First-principles data

Calculations on the gas-phase dissociative electron attachment e⁻ + La(OMe)3 → La(OMe)2 + OCH3⁻ with CCSD(T)//ωB97X-D3(BJ) (remark: not checked against measurements) yield a thermodynamic threshold (T = 0 K) of 3.11 eV.
Calculations on the gas-phase dissociative electron attachment e⁻ + CrO2H(NMe2) → CrO2(NMe2) + H⁻ with B2GP-PLYP-D3(BJ)//ωB97X-D3(BJ) (remark: not checked against measurements; the double hybrid and the other functionals disagree; spin-contaminated) yield a thermodynamic threshold (T = 0 K) of 3.55 eV.
With ωB97M-V//ωB97X-D3(BJ), we obtain for the gas-phase dissociative electron attachment e⁻ + TiCl3(hfac) → TiCl3⁻ + hfac (hfac: hexafluoroacetylacetonato) (remark: not checked against measurements; far from the other functionals) a thermodynamic threshold (T = 0 K) of 1.34 eV.
Calculations on the gas-phase dissociative electron attachment e⁻ + TaF4(NiPr2) → TaF3(NiPr2) + F⁻ with r2SCAN-D4//ωB97X-D3(BJ) (remark: not checked against measurements) yield a thermodynamic threshold (T = 0 K) of 2.80 eV.
With CCSD(T)//ωB97X-D3(BJ), we obtain for gas-phase electron-impact dipolar dissociation of AlCl3(C5H5N) to AlCl2(C5H5N)⁺ + Cl⁻ + e⁻ (py: pyridine) (remark: not checked against measurements) a thermodynamic threshold (T = 0 K) of 7.33 eV.
Calculations on the gas-phase ion-pair formation e⁻ + TeMe(OtBu) → TeMe⁻ + OtBu⁺ (rearranged) + e⁻ with ωB97M-V//ωB97X-D3(BJ) (remark: not checked against measurements) yield a thermodynamic threshold (T = 0 K) of 6.36 eV.
With CCSD(T)//ωB97X-D3(BJ), we obtain for the gas-phase dissociative electron attachment e⁻ + Htriaz → (CH3)2CHNHNNC(CH3)2⁻ + H (parent molecule: 1,3-diisopropyltriazene) (remark: not checked against measurements) a thermodynamic threshold (T = 0 K) of 2.68 eV.
With B2GP-PLYP-D3(BJ)//ωB97X-D3(BJ), we obtain for the gas-phase dissociative electron attachment e⁻ + MnCp(CO)2(PF3) → MnCp(CO)2 + PF3⁻ (remark: not checked against measurements; the double hybrid and the other functionals disagree; a ground state's spin is unsure; spin-contaminated) a thermodynamic threshold (T = 0 K) of 3.69 eV.
With ωB97M-V//ωB97X-D3(BJ), we obtain for the gas-phase dissociative electron attachment e⁻ + Sb(NEtMe)2(OH) → Sb(NEtMe)2 + OH⁻ (remark: not checked against measurements) a thermodynamic threshold (T = 0 K) of 1.95 eV.
Calculations on the gas-phase ion-pair formation e⁻ + nacnac → CH3NC(CH3)CHC(CH3)NCH2⁺ + H⁻ + e⁻ (parent molecule: the neutral radical of the N,N'-dimethyl-2,4-pentanediiminato ligand) with CCSD(T)//ωB97X-D3(BJ) (remark: not checked against measurements) yield a thermodynamic threshold (T = 0 K) of 8.89 eV.
Calculations on the gas-phase ion-pair formation e⁻ + RhCp(vtms)(CO) → RhCp(vtms)⁻ (rearranged) + CO⁺ + e⁻ (vtms: vinyltrimethylsilane) with r2SCAN-D4//ωB97X-D3(BJ) (remark: not checked against measurements) yield a thermodynamic threshold (T = 0 K) of 14.83 eV.
Calculations on the gas-phase ion-pair formation e⁻ + YCp2(SiH3) → YCp(SiH3)⁺ + Cp⁻ + e⁻ with PBE0-D3(BJ)//ωB97X-D3(BJ) (remark: not checked against measurements) yield a thermodynamic threshold (T = 0 K) of 8.37 eV.
With CCSD(T)//ωB97X-D3(BJ), we obtain for the gas-phase dissociative electron attachment e⁻ + Co(allyl)(CO)2 → Co(allyl)(CO)⁻ + CO (remark: not checked against measurements; some of this molecule's thresholds have a large triples correction; spin-contaminated) a thermodynamic threshold (T = 0 K) of 0.89 eV.
With CCSD(T)//ωB97X-D3(BJ), we obtain for the gas-phase dissociative ionization e⁻ + CrCpF → CrF⁺ + Cp + 2 e⁻ (remark: not checked against measurements) a thermodynamic threshold (T = 0 K) of 11.43 eV.
With ωB97M-V//ωB97X-D3(BJ), we obtain for non-attaching electron-impact ion-pair formation MoO2Cl2(thf) → MoO2Cl2⁻ + THF⁺ in the gas phase (thf: tetrahydrofuran) (remark: not checked against measurements) a thermodynamic threshold (T = 0 K) of 7.02 eV.
With r2SCAN-D4//ωB97X-D3(BJ), we obtain for the gas-phase dissociative electron attachment e⁻ + BMe2(CH2Ph) → BMe(CH2Ph) + CH3⁻ (remark: not checked against measurements) a thermodynamic threshold (T = 0 K) of 4.22 eV.
Calculations on the gas-phase ion-pair formation e⁻ + LaCp2H → LaCpH⁺ + Cp⁻ + e⁻ with B2GP-PLYP-D3(BJ)//ωB97X-D3(BJ) (remark: not checked against measurements) yield a thermodynamic threshold (T = 0 K) of 7.67 eV.
Calculations on the gas-phase dissociative ionization e⁻ + W(CO)5(SMe2) → W(CO)4(SMe2)⁺ + CO + 2 e⁻ with PBE0-D3(BJ)//ωB97X-D3(BJ) (remark: not checked against measurements) yield a thermodynamic threshold (T = 0 K) of 9.15 eV.
Calculations on the gas-phase dissociative electron attachment e⁻ + TiH(iPr)3 → Ti(iPr)3⁻ (rearranged) + H with ωB97M-V//ωB97X-D3(BJ) (remark: not checked against measurements) yield a thermodynamic threshold (T = 0 K) of 2.32 eV.
Calculations on the gas-phase dissociative ionization e⁻ + V(NtBu)I3 → V(NtBu)I2⁺ + I + 2 e⁻ with B2GP-PLYP-D3(BJ)//ωB97X-D3(BJ) (remark: not checked against measurements; includes a large, rough spin-orbit shift) yield a thermodynamic threshold (T = 0 K) of 10.42 eV.
With CCSD(T)//ωB97X-D3(BJ), we obtain for the gas-phase ion-pair formation e⁻ + TiF3(NMe2) → TiF3⁻ + NMe2⁺ (rearranged) + e⁻ (remark: not checked against measurements; some of this molecule's thresholds have a large triples correction; spin-contaminated) a thermodynamic threshold (T = 0 K) of 8.14 eV.
Calculations on the gas-phase dissociative electron attachment e⁻ + Sn(OH)(iPr-amd) → Sn(iPr-amd) + OH⁻ (iPr-amd: N,N'-diisopropylacetamidinato) with B2GP-PLYP-D3(BJ)//ωB97X-D3(BJ) (remark: not checked against measurements) yield a thermodynamic threshold (T = 0 K) of 2.16 eV.
With ωB97M-V//ωB97X-D3(BJ), we obtain for the gas-phase dissociative ionization e⁻ + CrO2(NEtMe)2 → CrO2(NEtMe) + NEtMe⁺ (rearranged) + 2 e⁻ (remark: not checked against measurements; the double hybrid and the other functionals disagree) a thermodynamic threshold (T = 0 K) of 7.31 eV.
Calculations on the gas-phase dissociative ionization e⁻ + SbCl3(OMe2) → SbCl2(OMe2) + Cl⁺ + 2 e⁻ with CCSD(T)//ωB97X-D3(BJ) (remark: not checked against measurements) yield a thermodynamic threshold (T = 0 K) of 16.33 eV.